First-principles data

* gaseous Zn(vinyl)2, name: divinylzinc: binary-encounter-Bethe (BEB) theory on G0W0 levels//ωB97X-D3(BJ) (remark: not checked against measurements) k_iz (Maxwellian, T_e = 2 eV) 4.2e-16 m³/s, k_iz (Maxwellian, T_e = 3 eV) 3.2e-15 m³/s, k_iz (Maxwellian, T_e = 5 eV) 1.9e-14 m³/s, k_iz (Maxwellian, T_e = 10 eV) 9.5e-14 m³/s
* MgZn3Se4 in P-43m, substitutional rhenium impurity at the zinc site, ordered compound, μ_i set to the pure elements: HSE06 (remark: a hybrid suits this metal reservoir poorly; not checked against measurements) formation energy for E_F in the middle of the band gap 4.37 eV, energetically most favorable charge state, Fermi level halfway between VBM and CBM 1 e, formation energy at the VBM for charge state +3 2.28 eV, formation energy at the VBM for charge state +2 2.33 eV, formation energy at the VBM for charge state +1 3.05 eV, formation energy at the VBM for charge state 0 4.43 eV
* gas-phase dissociative ionization e⁻ + YH(NEtMe)2 → YH(NEtMe)⁺ (rearranged) + NEtMe + 2 e⁻: ωB97M-V//ωB97X-D3(BJ) (remark: not checked against measurements) thermochemical onset at 0 K 9.04 eV
* In in place of one Ti atom 2.2 Å below the TiN(100) surface: BEEF-vdW on rescaled rev-vdW-DF2 geometries (remark: the same calculation in rev-vdW-DF2 missed its lab check on pure metals) substitution energy of In for Ti (In referenced to gas-phase InH3 minus 3/2 H2, Ti to solid Ti) 4.21 eV, energy change on moving the impurity to this site from an equivalent site 4.2 Å below the surface 0.20 eV
* pristine β-Si3N4(0001), surface N atom (bonded to 2 Si, and to Ga of the adsorbate; 0.3 Å below the adsorbate-free surface's top heavy atom; one of 3 alike) beside reacted GaEt3 (split into C2H5Ga (on N) and 2 × C2H5 (on Si)), θ = 0.67 nm⁻²: HSE06 ΔSCF on r²SCAN+rVV10 geometries (remark: its lab check passed, but had no case like this; the surface is metastable, as it has a lower form; other products may be lower) N 1s binding energy (referenced to the vacuum level of the adsorbate-free surface, calibrated to one measured line) 402.27 eV, N 1s relative binding energy (substrate line set to zero) -0.39 eV
* amorphous indium gallium zinc oxide with an atomic ratio of In:Ga:Zn = 2:1:3, O atom (bonded to 1 In and 2 Ga; 3.34 Å from the defect) at interstitial H (charge -1; as a hydroxyl; nearest metals Zn at 2.3 Å, Zn at 2.4 Å, Ga at 2.7 Å, Zn at 2.9 Å and Ga at 3.0 Å): r2SCAN (remark: such values missed their lab check; a learned potential made the glass; it may ionize in a larger cell; metals trap two of the electrons, and in HSE06 such forms are almost never as stable as charge +1) ¹⁷O QCC (C_Q) 5.32 MHz, electric-field-gradient (EFG) asymmetry η 0.06
* Mo(C6H6)(a) → Mo(a) + C6H6(a) step on the Mo(321) slab with a pre-existing O adlayer of 16.2 atoms per nm², surface cell area 1.11 nm²: RPBE//rev-vdW-DF2 (remark: this method puts whole depositions too far uphill; an adsorbed state may be short-lived) energy of reaction with all species adsorbed separately 1.80 eV
* 5-atom rhenium nucleus on the clean distorted cubic TaN(100) surface, lowest-lying isomer found, unreacted with the support: r²SCAN+rVV10 (remark: this method missed its lab check; rests on an intact structure that is metastable against reacting with the surface; the program warned about an electronic state; the slab's magnetism may be an artefact; a soft, vacancy-free slab, unlike the real crystal) E_b/n relative to isolated adatoms (positive = attractive) 1.67 eV, E_(N−1) + E_1 − E_N (adsorbed clusters and isolated adatom) 2.92 eV, energy per atom relative to the bulk metal 2.04 eV, cluster binding energy per atom with respect to atoms in vacuum (> 0 if bound) 5.92 eV, reaction energy for dissociation into adsorbed fragments of 3 and 2 atoms 3.71 eV
* monoclinic HfO2 in P21/c, Lu on Hf's site next to Y on Hf's site, charge -1, spin 1/2, about C1 symmetry, nucleus: Lu with 7 O at 2.16 to 2.29 Å, part of the defect, 2.24 Å from the atom with the most spin: DD-PBE0 on HSE06 geometries (remark: this charge is never the stable one; the isotropic part lacks core polarization) Fermi contact hyperfine coupling of ¹⁷⁵Lu -31.4 MHz, anisotropic ¹⁷⁵Lu hyperfine constant b (A∥ = a + 2b) 1.31 MHz
* MgZn7Se8 in F-43m, Mn on Zn's site, an ordered alloy, on the 4b site with 4 Se neighbours at a mean 2.47 Å, with the pure elements as reservoirs: HSE06 (remark: a hybrid suits this metal reservoir poorly; not checked against measurements) formation energy for E_F in the middle of the band gap -0.81 eV, energetically most favorable charge state, Fermi level halfway between VBM and CBM 0.00 e, formation energy at the VBM for charge state 0 -0.81 eV
* bare Ir(111), ordered monolayer of the phosphonic acid C6H2F5O3P (R-PO(OH)2 → RPO3H* + ½ H2, R = pentafluorophenyl), 3.93 molecules per nm², 2 per cell: rev-vdW-DF2 (remark: this kind of calculation missed its lab check) d_SAM (top uncoated-surface atom to top adsorbate atom, excl. H) 8.6 Å
* reaction Sc(Me-amd)3* → Sc(Me-amd)2* + Me-amd* on Sc/Si-terminated ScSi(010) (axes c < a < b), Me-amd: N,N'-dimethylacetamidinate: RPBE//rev-vdW-DF2 (remark: this method puts whole depositions too far uphill) energy of reaction with all species adsorbed separately -1.05 eV
* cubic Y2O3 in Ia-3, complex of a substitutional calcium impurity at the yttrium site and a substitutional germanium impurity at the yttrium site, charge +1, spin 1/2, on the Y site with 6 O at a mean 2.28 Å and the Y site with 6 O at a mean 2.28 Å, about C1 symmetry, nucleus: Y with 6 O at 2.19 to 2.43 Å, 2.29 Å from the atom with the most spin: DD-PBE0 on HSE06 geometries (remark: the isotropic part lacks core polarization) ⁸⁹Y Fermi contact coupling a_iso 6.69 MHz, ⁸⁹Y dipolar hyperfine coupling constant T (A∥ = A_iso + 2T) 0.16 MHz
* AlN, complex of a substitutional silicon impurity at the aluminum site and a substitutional titanium impurity at the aluminum site, charge +1, spin 1/2, about C1 symmetry, nucleus: Al with 4 N at 1.86 to 1.95 Å, 3.15 Å from the atom with the most spin: r²SCAN on HSE06 geometries e²qQ/h of ²⁷Al 4.63 MHz, atomic spin population (Voronoi partitioning) 0.004 electrons
* amorphous In-Zn oxide (In:Zn = 1:3), O atom (bonded to 2 In and 2 Zn; 3.30 Å from the defect) at interstitial H (charge -1; as H on metal; nearest metals Zn at 1.7 Å, Zn at 1.8 Å, Zn at 2.4 Å, Zn at 3.0 Å and Zn at 3.3 Å): HSE06 on r²SCAN geometries (remark: such values missed their lab check; a learned potential made the glass; it may ionize in a larger cell; usually not the lowest form at this charge) ¹⁷O QCC (C_Q) 2.07 MHz
* amorphous InGaZnO4 generated with a cooling rate of 270 K/ps, Zn atom (neighbours O at 1.86, 1.95 and 2.10 Å; H at 1.69 Å; nearest metal Zn at 2.70 Å; 1.69 Å from the defect) at an O vacancy holding one H (charge 0; as H on metal; the missing O was bonded to 1 In and 3 Zn; nearest metals Zn at 1.9 Å, Zn at 2.1 Å, Zn at 2.3 Å, In at 2.5 Å and Ga at 3.7 Å): r2SCAN (remark: not checked against measurements; a learned potential made the glass; the structure isn't a minimum in HSE06; the isotropic part lacks core polarization; this form is never the stable one in HSE06) contact hyperfine coupling to the Zn-67 nucleus 15.5 MHz, smallest-magnitude principal component of the zinc-67 hyperfine interaction 14.3 MHz, intermediate-magnitude principal value of the ⁶⁷Zn hyperfine tensor 14.6 MHz, principal value of A(⁶⁷Zn) with the largest magnitude 17.6 MHz